DFT results

| Compound | Space group | System | Theory | Remark | Result |
|---|---|---|---|---|---|
| the reaction MoOBr4* → MoBr4* + O* on Mo/N-terminated β-Mo2N(001) | - | - | optB88-vdW//rev-vdW-DF2 | this method puts whole depositions too far uphill | ΔrE for separately adsorbed species -0.48 eV |
| reaction MoO2Br2* + Si* → MoO2Br* + SiBr* on Si-terminated tetragonal MoSi2(112) precovered with 12.1 O per nm² | - | 1.24 nm² cell | rev-vdW-DF2 | this method missed its lab check on clean surfaces' barriers; the surface itself rearranges; the layer has a lower arrangement that the search missed; the barrier may be too high, as the path starts above the reactants' lowest state; the saddle has no imaginary mode on a rigid slab; the layer rearranges into a higher form than its reference, and a lower one may exist; may include a further rebuilding of the surface | Ea,rev (from separately adsorbed products) 2.82 eV |
| gaseous SnMe3 | - | name: trimethyltin | binary-encounter-Bethe (BEB) theory on Hartree-Fock orbitals with an ωB97M-V threshold | not checked against measurements | electron collisional ionisation rate coefficient in a Maxwellian plasma with kT_e = 2 eV 8e-16 m³/s; electron collisional ionisation rate coefficient in a Maxwellian plasma with kT_e = 3 eV 4.5e-15 m³/s; electron collisional ionisation rate coefficient in a Maxwellian plasma with kT_e = 5 eV 2.3e-14 m³/s; electron collisional ionisation rate coefficient in a Maxwellian plasma with kT_e = 10 eV 1.1e-13 m³/s |
| GaN (gallium nitride) | P63mc | interstitial lithium at an a-type threading edge dislocation (TED), Burgers vector 1/3⟨11-20⟩, line along [0001], glide plane (1-100), core structure: 5/7 ring, one defect per 10.4 Å of line | r2SCAN meta-GGA | this method missed its lab check in Si | dislocation binding energy for a Fermi level 1.14 eV above the valence band maximum, positive if attractive 1.87 eV; dislocation binding energy for a Fermi level 1.99 eV above the valence band maximum, positive if attractive 2.94 eV |
| β-Si3N4 | P63/m | interstitial C, charge 0, spin 1, about Cs symmetry | r2SCAN on HSE06 geometries | such values missed their lab check; not corrected for spin contamination; values under 150 MHz may be the supercell's | ZFS parameter D (spin-spin only) 42732 MHz; magnitude of the transverse zero-field splitting from dipolar spin-spin coupling alone 140 MHz |
| short-circuited capacitor of orthorhombic Pca2_1 Hf0.5Zr0.5O2(001) with NbN(001) electrodes | - | 8 cation planes thick, ordered alloy, rock-salt NbN strained to fit the film, abrupt single-domain model, polarization counted from cubic fluorite, at the interface that the polarization points toward | r2SCAN+rVV10 | not checked against measurements; the electrode is strained by up to 6.6%; the film became distorted at an interface | areal density of contacts between oxygen in the film and niobium in the electrode 7.6 per nm²; min. contact length (film O to electrode Nb) 2.07 Å; average contact length d_avg from oxygen in the film to niobium in the electrode 2.09 Å; areal density of contacts between hafnium in the film and nitrogen in the electrode 3.8 per nm²; min. contact length (film Hf to electrode N) 2.30 Å; average contact length d_avg from hafnium in the film to nitrogen in the electrode 2.32 Å |
| gas-phase abstraction pathway from SiH2Cl2 + H to SiH2Cl + HCl | - | - | transition-state theory with Eckart tunneling on r2SCAN-D4//ωB97X-D3(BJ) | part of the path wasn't followed, so the barrier may be higher | log₁₀ of the rate coefficient in cm³ molecule⁻¹ s⁻¹ at 100 °C in the high-pressure limit -15.2; log₁₀ of the rate coefficient in cm³ molecule⁻¹ s⁻¹ at 200 °C in the high-pressure limit -14.1; log₁₀ of the rate coefficient in cm³ molecule⁻¹ s⁻¹ at 300 °C in the high-pressure limit -13.4; log₁₀ of the rate coefficient in cm³ molecule⁻¹ s⁻¹ at 400 °C in the high-pressure limit -12.9 |
| amorphous HfO2 with 6.7 OH per nm² | - | MoO2Cl2 adsorbed on a full inhibitor layer of aniline (bound by aniline + OH* → C6H6N* + H2O; 4.2 per nm²), 1.19 nm² cell | transition-state theory on HSE06-D3(BJ)//r2SCAN+rVV10 | not checked against measurements; one patch of a glass that a learned potential made; with estimated vibrations | log10(k_des/s⁻¹) for molecular desorption at 250 °C 12.2 |
| O vacancy in the vicinity of the a-SiO2/a-Al2O3 interface | - | 1.2 Å into the amorphous Al2O3 from interface 1, total charge 0, reaction: the O vacancy + H2 → 2 H on its cations | HISS | one path at one site in one model; not checked against measurements | EIS relative to neutral site + H2(g) 1.32 eV; energy of the transition state with respect to the neutral site plus free H2 1.63 eV; final-state energy relative to the isolated neutral site and gas-phase H2 -1.25 eV |
| fourth transition state in the aqueous cleavage of the Si-O bond of Si(OSiH3)F2-OSiH3 (a cluster model of SiO2) by water (helped by H2PO4⁻) | - | 3 further explicit waters, etchant at 1 mol/L, associative path; at this point: Si-O breaks | B3LYP-D4/C-PCM | - | silicon–oxygen separation along the bond to the leaving group 2.269 Å; imaginary-mode frequency νi (magnitude) 160 1/cm |
| polar o-phase (Pca21) Hf0.5Zr0.5O2 (001) film with 2 layers of metal ions and vacuum on both sides | - | polar axis c, Hf and Zr in alternate planes, with 2 × (O replaced by 2 F) on each face per 26 Å² cell, faces named by its polarization as cut | one-shot HSE06 on r2SCAN+rVV10 orbitals and geometries | not checked against measurements; the film left that phase as it relaxed, and what it became depends on the search; the k-mesh can miss a band edge | ionization potential E_vac − E_VBM at the positively polarized surface 8.67 eV; IP on the negative side of the polarization 8.67 eV; EA of the positively polarized surface 2.60 eV; EA (negative polar face) 2.60 eV; calculated bandgap (counting any surface states) 6.07 eV |
| TiSi2 (titanium silicide) | Fddd | Al incorporated on the Ti sublattice (AlTi), with a the shortest axis and c the longest | RPBE + defect scattering theory | not checked against measurements | Tr(Δρ0)/(3c) (c → 0) 25.4 μΩ cm per at.% |
| BaAlGeF | P4/nmm | r2SCAN structure | r2SCAN meta-GGA | - | mean Fermi velocity vF 4.55 ×10⁵ m/s |
| adsorbed CH2CH2CH2C on Ru(0001) | - | - | rev-vdW-DF2 | this method missed its lab check | formation energy relative to CH4(g) and H2(g) 2.20 eV |
| low-density amorphous InGaZnO4 (4.75 g/cm³) | - | O atom (bonded to 1 In, 1 Ga and 1 Zn; 3.60 Å from the defect) at interstitial H (charge +1; as a hydroxyl; nearest metals Ga at 2.4 Å, Zn at 2.5 Å, Zn at 2.7 Å, Zn at 2.7 Å and Zn at 3.2 Å) | r2SCAN meta-GGA | such values missed their lab check; a learned potential made the glass | nuclear quadrupole coupling constant C_Q of ¹⁷O 4.28 MHz; electric-field-gradient (EFG) asymmetry η 0.28 |
| aqueous-phase reaction between H2O2 and SiH2(SiH3)2 forming SiH(OOH)(SiH3)2 and H2 | - | undissociated molecules at 1 mol/L in pure water, no explicit solvent | ωB97M-V/SMD//B3LYP-D4 | checked against only a few measurements | ΔG of reaction (25 °C) -27.0 kJ mol⁻¹; electronic reaction energy -25.4 kJ mol⁻¹ |
| gas-phase reaction InMe(OH)2 → In(OH)2 + Me | - | - | a collision-limit estimate on ωB97M-V//PBE0-D3(BJ) | not checked against measurements | common logarithm of an upper bound on the high-pressure-limit rate constant in s⁻¹ at 200 °C -11.6; common logarithm of an upper bound on the high-pressure-limit rate constant in s⁻¹ at 300 °C -6.5; common logarithm of an upper bound on the high-pressure-limit rate constant in s⁻¹ at 400 °C -2.9 |
| gas-phase dissociative electron attachment e⁻ + SnPhCl3 → SnPhCl2 + Cl⁻ | - | - | r2SCAN-D4//ωB97X-D3(BJ) | not checked against measurements | thermochemical threshold at 0 K 0.09 eV |
| reaction [Ti(H3SiO4)(OH)3(H2O)2] + H4SiO4 ⇌ [TiO(H3SiO4)2(H2O)3] + H2O in aqueous solution | - | ligand, in any protonation state: silicate | ωB97M-V/SMD//B3LYP-D4 with no outer waters | not checked against measurements, and ωB97M-V/SMD's mean absolute error on binding constants is 8.1 log units | log Keq at 25 °C 0.6; standard free energy of reaction (ΔG°_r, 25 °C) -3.2 kJ mol⁻¹ |
| gaseous (tert-butylimido)tris(diethylamido)niobium (Nb(NtBu)(NEt2)3) | - | N atom (bonded to 2 C and Nb; one of 3 alike), isolated molecule | HSE06 ΔSCF on r2SCAN+rVV10 geometries | its lab check passed, but lacked some of these elements | N 1s XPS binding energy on the vacuum scale with single-line experimental calibration 402.65 eV; N 1s binding energy shift relative to N bonded to 3 H in gas-phase NH3 -2.87 eV |
| bilayer-stepped 4H-SiC(000-1), otherwise H-saturated | - | reaction SiH2Cl* + H* → SiH2* + HCl(g) (elimination from an adsorbed fragment; the group's Cl leaves with the other site's H, and its Si atom bonds to that site) at two neighbouring atoms of a step's edge (Si-SiH2Cl and Si-H), 2.62 nm² cell | transition-state theory on rev-vdW-DF2//r2SCAN+rVV10 | not checked against measurements | log k (base 10, s⁻¹), 1100 °C 4.9; log k (base 10, s⁻¹), 1350 °C 6.3; log k (base 10, s⁻¹), 1600 °C 7.2 |
| the gas-phase reaction ZnMe(CF3) → ZnMe + CF3 | - | - | a collision-limit estimate on r2SCAN-D4//PBE0-D3(BJ) | not checked against measurements | common logarithm of an upper bound on the high-pressure-limit rate constant in s⁻¹ at 200 °C -13.8; common logarithm of an upper bound on the high-pressure-limit rate constant in s⁻¹ at 300 °C -8.2; common logarithm of an upper bound on the high-pressure-limit rate constant in s⁻¹ at 400 °C -4.3 |
| wurtzite Al0.67Sc0.33N containing 8.33 at.% gallium relative to total cations | - | (0001) film at -1% biaxial strain, one quasi-random Al28Sc16Ga4N48 cell | r2SCAN+rVV10 | - | average Born effective charge of N perpendicular to the c axis -2.76 e; mean Born effective charge of nitrogen parallel to the c axis -2.90 e |
| Hf-doped BaTiO3 perovskite (1 Hf replacing Ti per 8 f.u.) | - | stress-free, space group R3m, pseudocubic axes a ≤ b ≤ c | DFT-LDA | not checked against measurements | lattice parameter a 3.975 Å; unit cell parameter b 3.975 Å; unit-cell edge length c 3.975 Å; V/Z 62.78 Å³; mean octahedron–anion–octahedron bond angle 174.0 degrees; maximum lattice angle deviation from 90° 0.1 degrees |